First-principles data

Crystal	Method	Remark	Result
amorphous Zr43Mg23Ta22Si12 oxide	r2SCAN with HSE06's shift	a learned potential made the glass	theoretical Tauc-plot optical bandgap 5.036 eV; refractive index at a wavelength of 633 nm 2.027
amorphous Hf50Al26Zr15La9 oxynitride with 31% N	r2SCAN with HSE06's shift	a learned potential made the glass	theoretical Tauc-plot optical bandgap 3.621 eV; refractive index at a wavelength of 633 nm 2.256
Hf–Zr–La–Si–O glass (19 at.% Hf, 10.2 at.% Zr, 3 at.% La, 1.7 at.% Si and 66.2 at.% O)	r2SCAN with HSE06's shift	a learned potential made the glass	theoretical Tauc-plot optical bandgap 5.385 eV; refractive index at a wavelength of 633 nm 2.080
amorphous Hf80Ti20 oxide	r2SCAN with HSE06's shift	a learned potential made the glass	theoretical Tauc-plot optical bandgap 4.365 eV; refractive index at a wavelength of 633 nm 2.154
GeSeS glass (atomic ratio Ge:Se:S = 19:73:8)	r2SCAN with HSE06's shift	a learned potential made the glass; this method failed a lab check: Tauc gap, between like materials	theoretical Tauc-plot optical bandgap 1.697 eV
Al–Hf–Sc–Si–O glass (11.7 at.% Al, 8.8 at.% Hf, 8.1 at.% Sc, 8.1 at.% Si and 63.4 at.% O)	r2SCAN with HSE06's shift	a learned potential made the glass	theoretical Tauc-plot optical bandgap 5.922 eV; refractive index at a wavelength of 633 nm 1.835
amorphous Hf66Si21Al13 oxide	r2SCAN with HSE06's shift	a learned potential made the glass	theoretical Tauc-plot optical bandgap 5.743 eV; refractive index at a wavelength of 633 nm 1.921
Al–B–Ge–Ti–O glass (21.9 at.% Al, 8.4 at.% B, 6.1 at.% Ge, 1.9 at.% Ti and 61.6 at.% O)	r2SCAN with HSE06's shift	a learned potential made the glass	theoretical Tauc-plot optical bandgap 4.763 eV; refractive index at a wavelength of 633 nm 1.687